RPA@r2SCAN gives CSe$_2$ in P4$_2$/mnm (4 GPa, relaxed from the P41212 structure) an enthalpy relative to the P42/mnm phase of 8.84 meV per atom. HSE06 hybrid DFT gives CTe2 in Pbcn (at 2 GPa) (remark: doubtful: it includes the strain energy of another functional's geometry) an enthalpy relative to the P42/mnm phase of -31.33 meV per atom.